Ta3Mo2C4 (R-3m, #166)
functional: r²SCAN
magnetic moment: 0.00 μB/atom

NaLuO2 (R-3m, #166)
functional: r2SCAN+rVV10
magnetic moment: 0.00 μB/atom